formula, space group, system, functional, remark, result
"m-ZrO₂ (P21/c) with Ce on 12.5% of cation sites, dopants filling adjacent cation planes in turn normal to the polar-phase b axis", -, "no external stress, supercell composition Zr₂₈Ce₄O₆₄", DFT-PBEsol, -, shortest edge of the pseudocubic cell 5.187 Å; middle edge of the pseudocubic cell 5.250 Å; longest edge of the pseudocubic cell 5.329 Å
amorphous In-Ga-Zn-O (In:Ga:Zn = 10:1:1), -, "In atom (bonded to 4 O at 2.05 to 2.15 Å), pristine structure from quench run 3", r2SCAN with semicore states, "such values missed their lab check, which had only other elements; a learned potential made the glass", quadrupole coupling C_Q of ¹¹⁵In 207 MHz
bare (001) surface of C54-TiSi₂, -, "N atom (bonded to H and 2 Si) of intact adsorbed SiMe3(NHSiMe3), coverage 0.64 × 10¹⁴ cm⁻²", r2SCAN on r2SCAN+rVV10 geometries, "the thin slab distorts; the surface is metastable, as it has a lower form; a bond of the surface opens", Bader charge of N (ground state) -1.97 e
diamond cubic Si, Fd-3m, Al on Si's site, hybrid DFT (HSE06), -, "distance from the Al atom to its nearest neighbour, Si (charge 0) 2.40 Å; displacement of the Al atom from the lattice site (charge 0) 0.01 Å"
reaction Mo(N(CH3)2)4(g) + 2/3 Si3H8(g) → MoSi2(s) + 4 HN(CH3)2(g) + 2/3 H2(g), -, -, ωB97M(2) with measured sublimation enthalpies and rev-vdW-DF2's formation energy of the solid, the same calculation in ωB97M-V missed its lab check, reaction enthalpy at 298 K -3.99 eV
(100)-(2×1) Si₀.₅Ge₀.₅ with one Cl on each dimer atom, -, "etch step (*Ge)(*Si)SiCl2 → the surface without it + SiCl2(g) (SiCl2 leaving; once the site has reacted with 1 HCl), lateral cell area of 1.22 nm²", r2SCAN+rVV10, includes the strain of a crowded layer; one random arrangement of the alloy, zero-point correction to the reaction energy (to the separated products) -0.09 eV
hydroxyl-covered (0001) face of alpha-Al₂O₃ bearing 15.3 bridged OH groups per square nanometre, -, "C atom (in C4H10AlO; bonded to 3 H and C; one of 2 alike) of the adsorbed product of the step O-H* + AlMe2(OiPr) → O-AlMe(OiPr)* + CH4, coverage 0.73 × 10¹⁴ cm⁻²", r2SCAN+rVV10, the product may have lower forms, bond length C-H 1.09 Å; bond length C-C 1.52 Å; height above the adsorbate-free surface's top heavy atom 4.3 Å
amorphous ternary oxide containing indium and zinc in a mole ratio of 1 to 5, -, "O atom (bonded to 1 In and 2 Zn; to 1 In and 3 Zn without the defect; 2.92 Å from the defect) at an O vacancy holding two H (charge +2; as one H on metal and a hydroxyl; the missing O was bonded to 1 In and 3 Zn; nearest metals Zn at 1.9 Å, Zn at 2.2 Å, In at 2.3 Å, Zn at 2.8 Å and Zn at 3.1 Å)", HSE06 on r2SCAN geometries, such values missed their lab check; a learned potential made the glass, quadrupole coupling C_Q of ¹⁷O 3.94 MHz
underdense amorphous InGaZnO₄ of density 5.53 g/cm³, -, "O atom (bonded to 2 Ga and 2 Zn; 3.58 Å from the defect) at interstitial H (charge +1; as a hydroxyl; nearest metals Zn at 2.4 Å, Ga at 2.5 Å, Ga at 2.5 Å, In at 2.6 Å and In at 3.0 Å)", DFT (r2SCAN), such values missed their lab check; a learned potential made the glass, quadrupole coupling C_Q of ¹⁷O 3.69 MHz; field-gradient asymmetry η 0.68
wurtzite ZnO co-doped with Li (4.17% of cation sites) and Ga (4.17% of cation sites), -, "zero stress, single Zn₄₄Li₂Ga₂O₄₈ SQS, monodomain state", DFT-PBEsol, the same calculation in r2SCAN+rVV10 missed its lab check, "piezoelectric constant d33 11.8 pm/V; piezoelectric constant d31 -5.9 pm/V; piezoelectric constant d15 -13.3 pm/V; piezoelectric constant d33,f of a clamped film (along c) 5.95 pm/V"
oxygen vacancy near the interface of silicon (001) with Si₄O₅N₂, -, "0.3 Å into the amorphous Si4O5N2 from interface 1, total charge 0, reaction: Si-Si + HCl → Si-Cl + H-Si", r2SCAN + harmonic transition-state theory, one path at one site in one model; only H's modes are counted; no tunnelling; not checked against measurements, "kinetic isotope effect on the forward rate, hydrogen over deuterium (at 125 °C) 2.5; kinetic isotope effect on the forward rate, hydrogen over deuterium (at 400 °C) 1.9; kinetic isotope effect on the reverse rate, hydrogen over deuterium (at 125 °C) 2.6; kinetic isotope effect on the reverse rate, hydrogen over deuterium (at 400 °C) 1.9"
Cu (copper), Fm-3m, "C_i–S_Cu defect pair, 108-site cell, 1.75 Å separation, no common host neighbours, C with 4 Cu neighbours", DFT (r2SCAN), not checked against measurements, binding energy (positive if they attract) 0.005 eV
Al_Ru substitutional defect in amorphous Ru₅₀Ta₅₀, -, averaged over sites, RPBE on r2SCAN geometries, not checked against measurements; a learned potential made the glass; only 2 sites gave a value, substitution energy (against bulk Al and bulk Ru) -0.58 eV
4H-SiC, P63mc, "Cl on C's site, on the hexagonal site of C, net spin 1 μB at charge +2 and 0 μB at charge +1", HISS, the spin is unsure; such values missed their lab check, vertical emission energy if radiative (electron capture at charge +2) 0.67 eV; vertical photoionization energy (electron release from charge +1) 1.62 eV; vertical emission energy if radiative (hole capture at charge +1) 2.06 eV; vertical photoionization energy (hole release from charge +2) 3.01 eV
first intermediate in the aqueous cleavage of the Si-N bond of Si(NH2)2F-NHSiH3 (a cluster model of silicon nitride) by HF with H3O⁺, -, "3 further explicit waters, etchant at 1 mol/L, its parts already together, associative path; at this point: adduct", B3LYP-D4/C-PCM, -, Si-N distance (bond to the leaving group) 1.703 Å
Pd impurity at the Sigma 3 (111) symmetric tilt boundary about [1-10] in bcc Mo, -, 0.69 nm² per solute atom, DFT-PBEsol, only its sign in r2SCAN was checked against measurements, Rice-Wang change in the work of separation per solute atom (negative if embrittling) (solute at its most stable site on either fracture surface) -0.36 eV
bare RuAl(110), -, "surface Ru atom (bonded to 6 Al and 4 Ru, and to Si and Cl of the adsorbate; 0.2 Å above the adsorbate-free surface's top heavy atom) beside reacted SiHCl3 (split into Cl2Si (on Ru), H (on Ru) and Cl (on Al and Ru)), coverage 1.00 per nm²", PBEsol ΔSCF on r2SCAN+rVV10 geometries, "its lab check passed, but had no case like this; its calibration, in a metal, may not carry over; other products may be lower", "core-level Ru 3d5/2 binding energy (from the Fermi level, calibrated to one measured line) 278.97 eV"
reactant complex for HF + cyclo[OSiH₂OSiH₂] → HOSiH₂OSiH₂F in the gas phase, -, singlet; second reactant: a molecular model of a siloxane ring of two Si; surface modeled: silica, PBE0-D3(BJ)//ωB97X-D3(BJ), not checked against measurements, enthalpy at 298 K relative to the separated reactants -31.9 kJ/mol
"B4-type GaN with 41.7% of its cation sites occupied by Sc, columnar dopant ordering along the c axis", -, "no external stress, supercell composition Ga₂₈Sc₂₀N₄₈", DFT (LDA), -, lattice constant a 3.306 Å; lattice constant c 5.110 Å
gas-phase reaction Al(CH3CH(CH3)O)(CH3)2 + Si(O)(OSiH3)3 → Al(CH3CH(CH2)O)(CH3)2 + Si(OH)(OSiH3)3, -, "second reactant: a molecular model of a non-bridging oxygen, which is an Si-O radical; surface modeled: silica", ωB97X-D3(BJ), "the pair has a much lower bound form, so the molecule may stay on the site instead", reaction entropy at 298 K and 1 bar -9.1 J/(mol K); zero-point contribution to the reaction enthalpy -7.9 kJ/mol
Ta(NtBu)(NEt2)3 adsorbed on β-Si3N4(0001) with 6.0 F and 6.0 NH per nm², -, "coverage 0.67 per nm², intact", r2SCAN+rVV10, -, net Bader charge on the adsorbate 0.05 e; vacuum level shift on adsorption -0.16 eV
the gas-phase dissociative ionization e⁻ + GaH2Me → GaH2 + CH3⁺ + 2 e⁻, -, -, ωB97M-V//ωB97X-D3(BJ), not checked against measurements, thermochemical threshold energy at 0 K 12.95 eV
H added to a threefold-coordinated C atom (bonded to three Si) near the interface of SiO₂ with the polar surfaces of 4H-SiC (model 3), -, "depth 0.9 Å in the 4H-SiC, SiO₂ on C-face (000-1), interface 2", hybrid DFT (HSE06), one site in one model, net spin moment (charge state 0) 0.00 μB
gas-phase dissociative ionization e⁻ + InHMe → InH + CH3⁺ + 2 e⁻, -, -, PBE0-D3(BJ)//ωB97X-D3(BJ), not checked against measurements, thermochemical threshold energy at 0 K 11.14 eV
Si-Si cleavage by OH⁻(aq) in SiGe modeled as the SiH(GeH₃)(SiH₃)-SiH₃ cluster, -, "3 extra explicit H2O, [etchant] = 1 M, associative pathway", PBE0-D3(BJ)/SMD//B3LYP-D4, this method missed its lab check; the change with temperature is unreliable, "log10 of the Eyring rate per bond in s⁻¹ (80 °C, 1 mol/L of etchant) 1.5"
AuSb₂ (gold diantimonide), Pa-3, r2SCAN-optimized geometry, r2SCAN + Boltzmann transport with a constant mean free path, not checked against measurements, "transverse orbital magnetoresistance Δρ/ρ (averaged over three axes, with field times mean free path at 100 T nm) 1.8 %; transverse orbital magnetoresistance Δρ/ρ (averaged over three axes, with field times mean free path at 1000 T nm) 41 %; longitudinal orbital magnetoresistance Δρ/ρ (averaged over three axes, with field times mean free path at 100 T nm) 1.0 %; longitudinal orbital magnetoresistance Δρ/ρ (averaged over three axes, with field times mean free path at 1000 T nm) 23 %"
amorphous ternary oxide containing gallium and zinc in a mole ratio of 1 to 1, -, "Zn atom (bonded to 4 O; 2.96 Å from the defect) at an O vacancy holding one H (charge +1; as H on metal; the missing O was bonded to 2 Ga and 2 Zn; nearest metals Zn at 1.8 Å, Zn at 2.0 Å, Ga at 2.5 Å, Zn at 3.0 Å and Ga at 3.0 Å)", DFT (r2SCAN), "not checked against measurements; a learned potential made the glass; without the cell's charged background, about 0.2 eV higher per unit of positive charge; with the core hole its sign may differ", initial-state Zn 1s binding-energy shift (relative to its element's mean in the defect-free film) -0.02 eV; initial-state Zn 1s binding-energy shift (relative to the same atom without the defect) 0.01 eV
gas-phase reaction [GaCl2(SH)]2 → 2 GaCl2(SH), -, -, ωB97M-V//PBE0-D3(BJ), not checked against measurements, dissociation enthalpy at 298 K 119.9 kJ/mol; Gibbs energy of reaction at 298 K and 1 bar 60 kJ/mol; Gibbs energy of reaction at 500 K and 1 bar 16 kJ/mol; Gibbs energy of reaction at 700 K and 1 bar -27 kJ/mol
an extra Ru atom in amorphous Hf2Si2O5N2, -, "charge 0, mean over cells' lowest sites", DFT (r2SCAN), a learned potential made the glass, Bader charge of Ru 0.24 e; net spin moment 0 μB
rutile-type TiO₂–SnO₂ superlattice with (001) interfaces, -, "7 and 1 cation planes in turn, stress-free, space group Pmna", DFT-PBEsol, not checked against measurements, calculated band gap 1.91 eV
titanium cluster (n = 3) on a monolayer WSe₂ support, -, adsorbed without reacting with the surface, DFT-PBEsol, the same calculation in r2SCAN+rVV10 missed its lab check; rests on an intact structure that is metastable against reacting with the surface, energy of the heaped or upright form less the flat-lying form 2.52 eV
bare Au(111), -, "ordered monolayer of the phosphonic acid C12H27O3P (R-PO(OH)2 → RPO3H* + ½ H2, R = dodecyl), 3.43 molecules per nm², 1 per cell", optB88-vdW on rev-vdW-DF2 geometries, this kind of calculation missed its lab check; such changes were mostly too negative; noisy by about 0.05 eV; without the herringbone reconstruction, change in work function on coating -0.77 eV